Simulation summary

amorphous SiO₂ surface with an OH density of 4.1 nm⁻², reaction [C2H2N3]* + MoO2Cl2 → Cl* + [C2H2N3]MoO2Cl at a full inhibitor layer of 1,2,4-triazole (bound by triazole + OH* → C2H2N3* + H2O; 3.4 per nm²), less one molecule per cell,, 1.45 nm² cell; r2SCAN+rVV10 (remark: one patch of a glass that a learned potential made; the slab has a lower form); Bader atomic charge of the Si atom taking part in the reaction, at the transition state 3.29 e; Bader atomic charge of the N atom taking part in the reaction, at the transition state -0.77 e; Bader atomic charge of the Mo atom taking part in the reaction, at the transition state 2.52 e; Bader atomic charge of the Cl atom taking part in the reaction, at the transition state -0.75 e